DFT results

monoclinic Bi₂AsSeS [No. 12]; SevenNet-l3i5 (machine-learned potential); VRH shear modulus G: 8.89 GPa; VRH Young's modulus: 23.13 GPa; frequency of the highest optical mode at Γ in the computed cell: 255.7 1/cm; mixing energy relative to Bi₂AsS₂ and Bi₂AsSe₂ in the C2/m structure: -0.780 meV per atom; polycrystalline Poisson's ratio ν (Hill average): 0.300; longitudinal sound velocity v_l (polycrystalline): 2.119 km/s
triclinic Ru₄Al₃In₉ intermetallic [No. 1], -1.2% biaxial strain parallel to (001); SevenNet-l3i5 (machine-learned potential); lowest zone-center optical phonon frequency (negative if imaginary): 31.66 1/cm
YBS3 [C2/m], +2.25% biaxial strain in the (001) plane; r2SCAN meta-GGA; V/N: 19 Å³ per atom
hexagonal tungsten phosphide (W₂P₃) [No. 187]; PET-MAD-S 1.6 (machine-learned potential); elastic modulus C44: 113.1 GPa; polycrystalline Poisson's ratio ν (Hill average): 0.256; longitudinal sound velocity v_l (polycrystalline): 5.852 km/s; speed of sound (shear waves, polycrystal): 3.353 km/s; θ_D from the mean sound velocity: 444.1 K